DFT-r2SCAN predicts that BaBe(PO$_4$)F (Cc, no. 9) (evaluated at temperature T = 600 K) has a lattice thermal conductivity of 1.3 W/(m K), an isotopically pure lattice thermal conductivity of 1.3 W/(m K), a lattice thermal conductivity in 100 nm grains of 1.2 W/(m K), a lattice thermal diffusivity of 0.46 mm²/s, an isochoric heat capacity of 2.88 MJ/(m³ K) and a heat capacity weighted anharmonic linewidth percent of frequency of 4.5.

r2SCAN+SOC predicts that n-type carriers in intermetallic Sr$_3$Bi$_2$ (R$\bar{3}$, no. 148) (remark: The undoped crystal's own electrons and holes change the coefficient by 10 μV/K or more up to 10¹⁸ per cm³ at 300 K, up to 10¹⁹ at 600 K and up to 10²⁰ at 900 K, and the second set's often at heavier doping and lower temperature too. Those values, of which some even have their sign reversed, hang on the gap, and on giving electrons and holes the same relaxation time. r2SCAN usually makes a gap too narrow. HSE06 gives these bands a gap of 0.25 eV) has a Seebeck coefficient at 300 K (doping 1e+18 per cm³) of -281 μV/K, a Seebeck coefficient at 300 K (doping 1e+19 per cm³) of -160 μV/K, a Seebeck coefficient at 300 K (doping 1e+20 per cm³) of -59 μV/K and a Seebeck coefficient at 300 K (doping 1e+21 per cm³) of -38 μV/K.